DFT results

Formula  Symmetry  System  Method  Remark  Result
amorphous mixed oxide of indium, gallium and zinc in the atomic proportions 3:1:2  -  Ga atom (bonded to 5 O; 3.23 Å from the defect) at an O vacancy with one H 3.6 Å away (charge -1; as H on metal; the missing O was bonded to 3 In and 1 Ga; the metals nearest to the vacant site are Zn at 1.5 Å, Ga at 1.6 Å, In at 2.5 Å, Zn at 2.8 Å and Zn at 3.5 Å)  r2SCAN  such values missed their lab check; a learned potential made the glass; it may ionize in a larger cell; metals trap two of the electrons, and in HSE06 such forms are almost never as stable as charge +1  ⁷¹Ga QCC (C_Q) 25.6 MHz; quadrupolar asymmetry parameter η_Q 0.36
OH-terminated m-HfO2(-111) (terminal OH: 2.3 nm⁻², bridging OH: 2.3 nm⁻²)  -  surface O atom (bonded to Hf, and to Ta of the adsorbate; accepting an H bond from O; level with the adsorbate-free surface's top heavy atom) beside the adsorbed product of the step O-Ta(NtBu)(NEt2)2* + H2O → O-Ta(NtBu)(NEt2)(OH)* + HNEt2 (earlier: Ta(NtBu)(NEt2)3 binds at O-H and loses NEt2 as HNEt2), coverage 0.76 per nm²  r2SCAN ΔSCF on r2SCAN+rVV10 geometries  its lab check passed, but had no case like this; the product may have lower forms  O 1s binding energy (referenced to the vacuum level of the adsorbate-free surface, calibrated to one measured line) 535.53 eV; O 1s BE shift from the substrate signal 0.33 eV; initial-state contribution to the substrate-referenced oxygen 1s binding-energy shift 0.38 eV; O 1s XPS shift due to final-state effects, measured from the substrate's own peak -0.05 eV
α-cristobalite SiO2(101) surface with 4.9 single silanol groups per nm²  -  band of the O-H stretch of hydrogen-bonded OH bonded to Si (one mode per cell) at the reacting site before the step O-HfCl3* + HCOOH → O-HfCl2(O2CH)* + HCl (earlier: HfCl4 binds at O-H and loses Cl as HCl), 1.6 nm² cell  r2SCAN+rVV10  -  d_avg of the bonds involved in the stretching mode 0.969 angstrom; longitudinal interatomic force constant (Cartesian IFC) of the bond 45.3 eV/Å²; H···Cl hydrogen-bond length 2.26 angstrom
Mo(C6H6)(CO)2 + CH3OH → MoH(C6H6)(CH3O)(CO)2 (gas phase, oxidative addition)  -  -  ωB97X-D3(BJ)  -  S(TS) − S(separated reactants) at 298 K and 1 bar on the singlet spin surface -164.9 J/(mol K); ZPE contribution to ΔH‡ relative to the separated reactants on the singlet surface -9.3 kJ mol⁻¹
P diffusion toward the bulk at the Pd(111) surface  -  1.7 P atoms/nm², from its most stable site on the surface to that up to 2.15 Å deep  rev-vdW-DF2  not checked against measurements  zero-point-exclusive overall barrier height 1.09 eV; ZPE(TS) − ZPE(IS) -0.01 eV; attempt frequency at 300 °C 4.8e+12 s⁻¹
reactant complex of the gas-phase abstraction Pt(MeCp)(CH3)3 + Br → Pt(MeCp)(CH2)(CH3)2 + HBr  -  doublet  PW6B95-D3(BJ)//ωB97X-D3(BJ)  not checked against measurements  298 K enthalpy referenced to the isolated reactants -73.1 kJ mol⁻¹
amorphous mixed oxide of indium, gallium and zinc in the atomic proportions 10:1:1  -  H atom (neighbours In at 1.89 Å (which has 4 O), In at 2.13 Å (5 O); nearest O at 2.48 and 2.48 Å) at an O vacancy holding one H (charge -1; as H on metal; the missing O was bonded to 3 In and 1 Ga; nearest metals In at 1.8 Å, Ga at 1.9 Å, In at 2.4 Å, In at 2.8 Å and In at 3.4 Å)  LAK on r2SCAN geometries  such values missed their lab check, which had only other elements; a learned potential made the glass; it may ionize in a larger cell; metals trap two of the electrons, and in HSE06 such forms are almost never as stable as charge +1  ²H quadrupole coupling C_Q (eQV_zz/h) 0.035 MHz; quadrupolar asymmetry parameter η_Q 0.57
Ta3N5  Cmcm  Pb on Ta's site, on the 8f site with 6 N neighbours at a mean 2.09 Å  HSE06  spin-orbit coupling matters here, and is left out; not checked against measurements  (3+/-) defect level above the top of the valence band 1.03 eV; (3+/-) defect level below the bottom of the conduction band 1.24 eV
S-substituted anatase TiO2 (1 S on O sites per 16 formula units)  -  stress-free, space group Pm, the ideal anatase cell's axes a ≤ b, single domain at 0 K and fixed strain  LDA  the same calculation in r2SCAN+rVV10 missed its lab check; functionals give different space groups; the cell is polar, so this may be a frozen ferroelectric's response  orientationally averaged static dielectric constant 52.0; static dielectric constant ε_0 in the a direction 44.9; b-axis static dielectric constant 83.4; static dielectric tensor component ε_cc 27.6
amorphous In-Zn-O with In:Zn = 1:1  -  O atom (neighbours Zn at 1.98 Å (which has 4 O), Zn at 2.10 Å (4 O), In at 2.20 Å (6 O), In at 2.31 Å (5 O)), defect-free, quenched sample 5, 1 eV broadening, energy scale calibrated to ZnO's measured peak  LAK with a full core hole on r2SCAN geometries  such values missed their lab check; a learned potential made the glass  photon energy at which the O K-edge absorption cross section first reaches 0.25 Mb 531.59 eV; centre of gravity of the oxygen K-edge X-ray absorption spectrum over 528–548 eV 538.13 eV; E_peak (O K-edge XAS, peak 1 of 3) 533.4 eV; hν at the 2nd of 3 O K-edge absorption maxima 538.4 eV; O K-edge XAS peak energy E_peak (3rd of 3) 546.9 eV
reaction Cu(C2H4)* → Cu* + C2H4* on Al/Cu-terminated θ-CuAl2(101)  -  -  RPBE//rev-vdW-DF2  this method puts whole depositions too far uphill  reaction energy with each species adsorbed separately 0.16 eV
C2H5 adsorbate on the Rh(111) slab with a pre-existing adlayer of 1.9 Cp rings/nm²  -  1.57 nm² cell  r2SCAN+rVV10//rev-vdW-DF2  the same calculation in rev-vdW-DF2 missed its lab check on clean surfaces; the slab's lower magnetic state isn't used  ΔE_f [CH4(g)/H2(g) reference] 1.00 eV
monoclinic ZrO2  P21/c  Pd on Zr's site, charge +1, spin 1/2, about C1 symmetry, nucleus: Pd with 6 O at 1.94 to 2.11 Å, part of the defect, 2.0 Å from the atom with the most spin  HSE06  a lower, rearranged state exists  net spin within the atom's Voronoi cell 0.052 electrons; site-projected net spin of s character (PAW sphere) -0.001 electrons; p contribution to the site's PAW-sphere spin magnetisation -0.003 electrons; integrated d spin density inside the atomic PAW sphere 0.055 electrons
a-Al2O3-coated a-InGa3Zn2O8  -  O atom (bonded to 1 S at 1.50 Å and 1 Zn at 2.04 Å with an angle of 128°; bonded to the added S; 1.5 Å into the amorphous InGa3Zn2O8 from the interface) at an O vacancy with added S (charge +6; 0.3 Å into the amorphous InGa3Zn2O8 from the interface) in a stack  HSE06 ΔSCF  atoms' shifts narrowly missed their lab check; one small model of the interface; includes a wider rearrangement of the stack; an unsure alignment; atoms move off their sites; the passivant doesn't stay bonded at the defect  ΔE_B(O 1s) relative to the same atom in the defect-free system 2.73 eV
Se-substituted InN (P63mc, N-site dopant fraction 6.25%, dopant concentration 2.0×10²¹ cm⁻³)  -  periodic array of neutral dopants, at the undoped r2SCAN lattice, no spin-orbit coupling  r2SCAN  not checked against measurements  Fermi energy measured from the bottom of the conduction band for rigid filling of the undoped host bands with as many electrons 2.065 eV; electronic density of states at E_F from the undoped band structure, rigidly filled with the same number of conduction electrons 3e+21 per eV per cm³
3C-SiC  #216  Rh on the Si site, net spin 0 μB at charge +1 and 1 μB at charge 0  HISS  such values missed their lab check  free-to-bound emission linewidth at 0 K (hole capture in charge state 0) 0.37 eV
amorphous phase of LaAlO3  -  reaction Al-O + H2 → Al-H + H-O of one molecule with one Al-O bond, at one 1.78 Å bond picked for a low transition state, with the attacked Al bonded to 4 O, and the leaving O to 3 Al and 1 La at angles of 91°, 92° and 175° to the bond  r2SCAN+rVV10  this method missed its lab check on reaction energies; a learned potential made the glass; other bonds change too; the search is unsure in glasses with a metal; the attacked bond doesn't fully break  reaction free energy (25 °C, 1 bar of each gas) 1.04 eV; reaction free energy (400 °C, 1 bar of each gas) 1.53 eV; reaction free energy (900 °C, 1 bar of each gas) 2.20 eV
missing O atom near the interface of amorphous La2O3 with amorphous SiO2  -  4.6 Å into the amorphous SiO2 from interface 2, at a site bonded to 2 Si  HSE06  one site in one model  total spin magnetization in charge state 0 0.00 μ_B; d_min(Si–Si) across the vacancy, q = 0 2.40 angstrom
AlN (aluminum nitride)  -  complex of Ti on the Al site and Ge on the Al site, charge +1, spin 1/2, about Cs symmetry, nucleus: Ti with 4 N at 1.95 to 2.11 Å, part of the defect and with the most spin  DD-PBE0 on HSE06 geometries  not checked against measurements  e²qQ/h of ⁴⁷Ti -35.9 MHz
amorphous mixed oxide of indium, gallium and zinc in the atomic proportions 1:2:1  -  O atom (bonded to 3 Ga; 2.70 Å from the defect) at an O vacancy (charge +2; the missing O was bonded to 1 In and 2 Ga; nearest metals Ga at 2.1 Å, Ga at 2.3 Å, In at 3.2 Å, In at 3.4 Å and Ga at 3.5 Å)  r2SCAN  not checked against measurements; a learned potential made the glass; the structure isn't a minimum in HSE06; includes a lasting rearrangement of the glass; without the cell's charged background, about 0.2 eV higher per unit of positive charge; with the core hole its sign may differ  initial-state O 1s binding energy relative to the average for oxygen in the defect-free film 0.40 eV; initial-state O 1s core-level binding energy shift relative to the same atom in the defect-free structure 0.34 eV
ZnO(10-10) (wurtzite), fluorinated, 11.9 F per square nanometre  -  C atom (in C2H6Ga; bonded to 3 H and Ga; one of 2 alike) of reacted GaMe3 (split into C2H6Ga (on F and O) and CH3 (on Zn)), coverage 0.75 per nm²  r2SCAN+rVV10  the surface is metastable, as it has a lower form; other products may be lower  internuclear distance of the carbon-hydrogen bond 1.09 angstrom; internuclear distance of the carbon-gallium bond 1.94 angstrom; z coordinate relative to the highest non-hydrogen atom of the slab without adsorbate 1.2 angstrom
underdense amorphous InGaZnO4 of density 5.53 g/cm³  -  O atom (of those within 4 Å) whose 1s level changes most at an O vacancy (charge 0)  r2SCAN with a full core hole  such values missed their lab check; a learned potential made the glass; some sites may ionize in a larger cell; some sites include a lasting rearrangement of the glass  O K-edge absorption onset averaged over the 4 sites bonded to 1 In and 2 Ga (0.25 Mb threshold, 1 eV broadening, calibrated to the measured ZnO peak) 532.32 eV; O K-edge XAS onset energy averaged over the 7 sites coordinated by 1 In, 1 Ga and 1 Zn (at a cross section of 0.25 Mb, broadened by 1 eV, aligned to the experimental ZnO peak) 531.66 eV; centroid of the O K-edge X-ray absorption spectrum between 528 and 548 eV, broadened by 1 eV, aligned to the experimental peak of ZnO and averaged over 32 sites 538.54 eV; O K-edge absorption centroid (528–548 eV, 1 eV broadening, calibrated to the measured ZnO peak, minimum over 32 sites) 538.03 eV; spectral centre of mass of the O K-edge absorption (528 to 548 eV, 1 eV smearing, calibrated using the measured peak of ZnO, maximum among 32 sites) 539.03 eV; 1σ spread of the O K-edge absorption centroid over 32 sites 0.28 eV
surface reaction SiHCl3* → SiHCl2* + Cl* on the silicon-terminated (111) face of C54-phase TiSi2 at an initial N(CH3)2 coverage of 3.7 per nm²  -  1.36 nm² cell  RPBE//rev-vdW-DF2  the layer rearranges into a higher form than its reference, and a lower one may exist; the barrier may be too high, as the path starts above the reactants' lowest state; the surface itself rearranges; only an estimate, as no saddle converged  reverse activation energy relative to the separately adsorbed products 1.81 eV
H/Ge(110) (H-capped everywhere but the reacting site)  -  band of the Ge-P stretch of PH2 bonded to Ge (one mode per cell) at the reacting site after the step PH3(g) → PH2* + H* (at two bonded surface atoms (bare Ge and bare Ge)), 1.4 nm² cell  rev-vdW-DF2  the product may have lower forms  d_avg of the bonds involved in the stretching mode 2.365 angstrom